Calculated properties

r²SCAN predicts that InSb (F-43m) with Ca on 3.12% of the In sites (4.5×10²⁰ cm⁻³) (periodic array of neutral dopants, at the undoped r2SCAN+rVV10 lattice, no spin-orbit coupling) (remark: the same calculation in HSE06 missed its lab check) has a calculated change in the band gap (undoped host with as many holes in jellium) of 0.004 eV, a rise of the absorption edge (undoped host with as many holes in jellium) of 0.407 eV, an optical effective mass (undoped host with as many holes in jellium) of 0.377 m_e and a unscreened plasma energy (undoped host with as many holes in jellium) of 1.28 eV.

LAK on r2SCAN geometries gives c-SrTiO₃:Ce (Pm-3m) with Ce_Sr on 6.25% of Sr sites, 1.0×10²¹ cm⁻³ (periodic array of neutral dopants, at the undoped r2SCAN lattice, no spin-orbit coupling) (remark: the same calculation in HSE06 missed its lab check; forms that distort the whole host were lower) a calculated change in the band gap (undoped host with as many electrons in jellium) of 0.090 eV, an optical effective mass (undoped host with as many electrons in jellium) of 0.772 m_e and a unscreened plasma energy (undoped host with as many electrons in jellium) of 1.37 eV.

TASK on r2SCAN geometries gives substitutionally Zr-doped MgZnO₂ (Pmc21), Zr_Mg on 3.12% of the Mg sites, 6.6×10²⁰ cm⁻³ (ordered alloy, periodic array of neutral dopants, at the undoped r2SCAN lattice, no spin-orbit coupling) (remark: the same calculation in HSE06 missed its lab check) a calculated change in the band gap (undoped host with as many electrons in jellium) of -0.094 eV, a rise of the absorption edge (undoped host with as many electrons in jellium) of 0.950 eV, an optical effective mass (undoped host with as many electrons in jellium) of 0.511 m_e and a unscreened plasma energy (undoped host with as many electrons in jellium) of 1.89 eV.

TASK on r2SCAN geometries predicts that heavily doped GaSb (F-43m) with 3.12% substitution of Ga by Sn ([Sn] = 5.5×10²⁰ cm⁻³) (periodic array of neutral dopants, at the undoped r2SCAN+rVV10 lattice, no spin-orbit coupling) (remark: the same calculation in HSE06 missed its lab check) has a calculated change in the band gap (undoped host with as many electrons in jellium) of -0.003 eV.

LAK on r2SCAN geometries gives InAlP2 (P-4m2) with Mg on 3.12% of the Al sites (3.4×10²⁰ cm⁻³) (ordered alloy, periodic array of neutral dopants, at the undoped r2SCAN lattice, no spin-orbit coupling) (remark: the same calculation in HSE06 missed its lab check) a calculated change in the band gap (undoped host with as many holes in jellium) of 0.012 eV, an optical effective mass (undoped host with as many holes in jellium) of 0.637 m_e and a unscreened plasma energy (undoped host with as many holes in jellium) of 0.858 eV.

TASK on r2SCAN geometries gives Ge-doped InN (P63mc, 6.25% of In sites substituted, 2.0×10²¹ cm⁻³) (periodic array of neutral dopants, at the undoped r2SCAN lattice, no spin-orbit coupling) (remark: the same calculation in HSE06 missed its lab check) a calculated change in the band gap (undoped host with as many electrons in jellium) of -0.103 eV, a rise of the absorption edge (undoped host with as many electrons in jellium) of 2.265 eV, an optical effective mass (undoped host with as many electrons in jellium) of 0.525 m_e and a unscreened plasma energy (undoped host with as many electrons in jellium) of 2.29 eV.

LAK on r2SCAN+rVV10 geometries predicts that substitutionally Br-doped HfS₂ (P-3m1, 5.56% of S sites, 1.7×10²¹ cm⁻³) (bulk layered crystal, periodic array of neutral dopants, at the undoped r2SCAN+rVV10 lattice, no spin-orbit coupling) (remark: the same calculation in HSE06 missed its lab check) has a calculated change in the band gap (undoped host with as many electrons in jellium) of 0.033 eV, an optical effective mass (undoped host with as many electrons in jellium) of 0.751 m_e and a unscreened plasma energy (undoped host with as many electrons in jellium) of 1.74 eV.

r²SCAN gives ZnO (P63mc) with P on 2.78% of the Zn sites (1.2×10²¹ cm⁻³) (periodic array of neutral dopants, at the undoped r2SCAN lattice, site symmetry m, no spin-orbit coupling) (remark: the same calculation in HSE06 missed its lab check; another form is close in energy, and other methods may prefer it) a calculated change in the band gap (undoped host with as many electrons in jellium) of -0.025 eV, a rise of the absorption edge (undoped host with as many electrons in jellium) of 1.335 eV, an optical effective mass (undoped host with as many electrons in jellium) of 0.469 m_e and a unscreened plasma energy (undoped host with as many electrons in jellium) of 1.86 eV.

TASK on r2SCAN geometries gives In₂O₃:I (Ia-3, [I] = 9.5×10²⁰ cm⁻³, 2.08% of O sites) (periodic array of neutral dopants, at the undoped r2SCAN lattice, no spin-orbit coupling) (remark: the same calculation in HSE06 missed its lab check) a calculated change in the band gap (undoped host with as many electrons in jellium) of -0.053 eV, a rise of the absorption edge (undoped host with as many electrons in jellium) of 1.084 eV, an optical effective mass (undoped host with as many electrons in jellium) of 0.395 m_e and a unscreened plasma energy (undoped host with as many electrons in jellium) of 1.83 eV.

HSE06 on r2SCAN geometries predicts that heavily selenium-doped In₂O₃ (Ia-3) with 6.25% indium-site substitution (1.9×10²¹ cm⁻³) (periodic array of neutral dopants, site beside 6 O, at the undoped r2SCAN lattice, site symmetry 1, no spin-orbit coupling) (remark: this method missed its lab check; another form is close in energy, and other methods may prefer it) has a calculated change in the band gap (undoped host with as many electrons in jellium) of -0.203 eV, a rise of the absorption edge (undoped host with as many electrons in jellium) of 1.597 eV, an optical effective mass (undoped host with as many electrons in jellium) of 0.428 m_e and a unscreened plasma energy (undoped host with as many electrons in jellium) of 2.48 eV.

TASK on r2SCAN geometries predicts that SiGe (F-43m) with Cd on 6.25% of the Ge sites (1.5×10²¹ cm⁻³) (ordered alloy, periodic array of neutral dopants, at the undoped r2SCAN lattice, no spin-orbit coupling) (remark: the same calculation in HSE06 missed its lab check) has a calculated change in the band gap (undoped host with as many holes in jellium) of 0.070 eV, an optical effective mass (undoped host with as many holes in jellium) of 0.367 m_e and a unscreened plasma energy (undoped host with as many holes in jellium) of 3.32 eV.

r²SCAN gives the P-4m2 phase of Si₃Ge with antimony substituted for 1.56% of its germanium atoms (1.9×10²⁰ dopants per cm³) (ordered alloy, periodic array of neutral dopants, at the undoped r2SCAN lattice, no spin-orbit coupling) (remark: the same calculation in HSE06 missed its lab check) a calculated change in the band gap (undoped host with as many electrons in jellium) of 0.001 eV.

LAK on r2SCAN geometries gives Zn-doped BAs (F-43m, 3.12% of B sites substituted, 1.1×10²¹ cm⁻³) (periodic array of neutral dopants, at the undoped r2SCAN lattice, no spin-orbit coupling) (remark: the same calculation in HSE06 missed its lab check) a calculated change in the band gap (undoped host with as many holes in jellium) of 0.018 eV, an optical effective mass (undoped host with as many holes in jellium) of 0.358 m_e and a unscreened plasma energy (undoped host with as many holes in jellium) of 2.10 eV.

TASK on r2SCAN geometries predicts that beryllium-doped silicon (Fd-3m) with a substitutional dopant concentration of 3.9×10²⁰ cm⁻³ (0.781 at.%) (periodic array of neutral dopants, at the undoped r2SCAN lattice, no spin-orbit coupling) (remark: the same calculation in HSE06 missed its lab check) has a calculated change in the band gap (undoped host with as many holes in jellium) of 0.017 eV, an optical effective mass (undoped host with as many holes in jellium) of 0.333 m_e and a unscreened plasma energy (undoped host with as many holes in jellium) of 1.79 eV.

LAK on r2SCAN geometries gives InAlP2 (P-4m2) with Mg on 6.25% of the Al sites (6.8×10²⁰ cm⁻³) (ordered alloy, periodic array of neutral dopants, at the undoped r2SCAN lattice, no spin-orbit coupling) (remark: the same calculation in HSE06 missed its lab check) a calculated change in the band gap (undoped host with as many holes in jellium) of 0.024 eV, an optical effective mass (undoped host with as many holes in jellium) of 0.705 m_e and a unscreened plasma energy (undoped host with as many holes in jellium) of 1.15 eV.

r²SCAN predicts that anatase TiO₂ (I41/amd) with Ta at 6.25% of the Ti positions and a dopant density of 1.8 × 10²¹ /cm³ (periodic array of neutral dopants, at the undoped r2SCAN lattice, no spin-orbit coupling) (remark: the same calculation in HSE06 missed its lab check) has a calculated change in the band gap (undoped host with as many electrons in jellium) of 0.085 eV, an optical effective mass (undoped host with as many electrons in jellium) of 1.11 m_e and a unscreened plasma energy (undoped host with as many electrons in jellium) of 1.51 eV.